DFT results

We ran rev-vdW-DF2 on Rh(acac)(CO)2 adsorbed on Rh(111) precovered with 5.7 NH per nm² (1.57 nm² cell, acac: acetylacetonate) and found that its shortest bond between an Rh atom of the adsorbate and an Rh atom of the surface is 2.62 Å, its shortest adsorbate-to-substrate C–Rh bond distance is 1.93 Å, its largest C-C bond length inside the adsorbate is 1.51 Å, its maximum Rh-O bond length within the adsorbate is 2.09 Å, its maximum C-O bond length within the adsorbate is 1.28 Å and its maximum Rh-C bond length within the adsorbate is 2.02 Å.